intermetallic CoCu (P-6m2), (11-20) surface, 6.1 Å thin film by WC -> theoretical band gap 0.00 eV
periclase (magnesium monoxide), (001) surface, 16.8 Å thin film by PBEsol -> theoretical band gap 3.74 eV [observed: bulk MgO (Fm-3m): band gap 8.0 eV (probably optical gap)]
KCl (muriate of potash), (110)-oriented slab, around 9 angstroms thick, outermost potassium swapped out for sodium by HSE06@PBE -> theoretical band gap 5.44 eV
Al3P2As (P3m1), (11-20) surface, 3.9 Å film by LDA -> theoretical band gap 2.04 eV